## near-interface Si dangling bond backed by three Si, SiO2 on Si(001), model 3, 0.8 Å into the Si from interface 2, total charge 0, reaction: Si• + NH3 → Si-NH2 + H
HISS results
remark: one path at one site in one model; the bonds that change differ from those named; the released atom ends up bonded, not free; the products have a lower arrangement; not checked against measurements
energy of the final state relative to the neutral dangling bond alone and NH3 in the gas: 0.66 eV

## a Ge dangling bond (backed by two Ge and one O) near the interface of Al2O3 on Ge(001), 0.3 Å into the Ge from interface 2, the lower (001) face of Ge against Al2O3, total charge 0, reaction: Ge• + NH3 → Ge-NH2 + H
DFT (r2SCAN) results
remark: one path at one site in one model; the bonds that change differ from those named; the released atom ends up bonded, not free; not checked against measurements
energy of the final state relative to the neutral dangling bond alone and NH3 in the gas: 0.47 eV

## undercoordinated As atom with a dangling bond and back bonds to two Ga and one In near the interface between Al2O3 and (110) In0.5Ga0.5As, 1.0 Å into the In0.5Ga0.5As from interface 1, the upper (110) face of In0.5Ga0.5As against Al2O3, total charge 0, reaction: As• + NH3 → As-NH2 + H
DFT (r2SCAN) results
remark: one path at one site in one model; the released atom ends up bonded, not free; an end point may not be fully relaxed; not checked against measurements
energy of the final state relative to the neutral dangling bond alone and NH3 in the gas: 1.07 eV